Experimentally, MoC (simple hexagonal, P-6m2) has a formation enthalpy of -8.4 kJ/mol, or -0.0435 eV/atom (298 K). Within PBEsol, hexagonal molybdenum monocarbide in No. 194 is found to have an E_form of -0.1 eV atom⁻¹.
cubic TiMo3 in No. 223 was studied in EAM (force field), where its lowest optical phonon frequency at Γ (imaginary shown as negative) equals 160.6 cm^-1.
Within PET-OMat-S (machine-learned potential), monoclinic Ge3Sn2SiN8 in No. 6 is found to have a bulk modulus K of 151 GPa.
Within GLLB-SC, orthorhombic zinc tin trioxide in No. 62 is found to have a conduction-band effective mass of 0.23 mₑ.
Within PBE, monoclinic ordered Al0.25Ga0.75N in No. 7 is found to have a mean distance between the aluminum site and the 4 closest atoms of 1.911 Å.
hexagonal MoReSe4 in No. 187 (P = 4.5 GPa) was studied in PBE+D3(BJ), where its density of states N(E) averaged over approximately EF ± 0.2 eV equals 0.479 states/eV per atom.
monoclinic Al2TaNbO8 in No. 12 was studied in MS2, where its conduction-band effective mass equals 0.89 mₑ.
monoclinic SnGeSiSe6 in No. 3 (-0.8% (100) biaxial strain) was studied in MACE-MPA-0 (machine-learned potential), where its strain energy equals 0.575 meV/atom and its avg. in-plane stress (+ = tension) equals -0.302 GPa.
Within LDA, hexagonal CdIn2GeO6 in No. 187 is found to have a volume of 13 Å^3/atom.
Within PBE+D3(BJ), WPF in P-6m2 (at 3 GPa) is found to have a density of states N(E) averaged over approximately EF ± 0.2 eV of 0.863 states/eV per atom.
orthorhombic InAlPSb in No. 25 was studied in PET-OMat-S (machine-learned potential), where its E_form equals -0.2 eV atom⁻¹.
Within EAM (force field), trigonal PtCuAl in No. 156 (remark: doubtful: it relaxed to a cell whose proportions differ from the given one's by over 8%) is found to have an elastic constant C44 of 39.13 GPa, a Poisson's ratio (Voigt–Reuss–Hill average) of 0.359, a longitudinal acoustic velocity (polycrystalline average) of 4.297 km/s, a transverse sound velocity vt of the polycrystalline aggregate of 2.016 km/s and a Debye temperature ΘD from the average sound velocity of 280.4 K.
Within rev-vdW-DF2, tetragonal cupric selenide in No. 129 is found to have a density of states N(E) averaged over approximately EF ± 0.2 eV of 0.698 states/eV per atom, an average band velocity magnitude at EF of 4.433 10⁵ m/s and a ΔE relative to P63/mmc of 29.45 meV/atom.
Within PBEsol, rhombohedral Hf2Nb2CrN5 in No. 160 (ε_biax = -4.5% in the (0001) plane, all other strains zero) is found to have a density of states N(E) averaged over approximately EF ± 0.2 eV of 0.308 states/eV per atom, a maximum local spin moment of 1.940 μB, a strain energy of 104.1 meV/atom and an avg. in-plane stress (+ = tension) of -39.14 GPa.
An isolated sheet of gallium monoselenide (-1.2% in-plane biaxial strain) was studied in MACE-MPA-0+D3(BJ) (machine-learned potential) (remark: without LO-TO splitting), where its highest-frequency Γ mode without LO–TO splitting equals 294 cm^-1.
When unstrained AlSb (F-43m) is measured, the electron mass is 0.39 m_e (300 K). Within PBE, cubic aluminium antimonide in No. 216 (ε_biax = -4.5% in the (001) plane, all other strains zero) is found to have a conduction-band effective mass of 0.30 mₑ.